Crystal & Symmetry & Functional & Remark & Excess enthalpy over a mechanical mixture of Immm Pb3Mg2Se2Te3 and Immm Sn3Mg2Se2Te3 [meV per atom] \\
\hline
Mg2PbSe2Sn2Te3 & Immm & DFT (PBEsol) & doubtful: the cell and its end members may not have kept one structure & 1.008 \\